Calculated properties

compound & symmetry & case & theory & remark & result \\
\hline
wurtzite AlN & P63mc & vacancy of N, net spin 0 μB at charge +3 and 1 μB at charge +2 & DFT (r2SCAN) & such values missed their lab check & emission width at 0 K (electron capture at charge +3) 0.57 eV \\
4H-SiC & P63mc & interstitial Ni, net spin 1 μB at charge +1 and 0 μB at charge 0 & DFT (r2SCAN) & such values missed their lab check & emission width at 0 K (electron capture at charge +1) 0.36 eV \\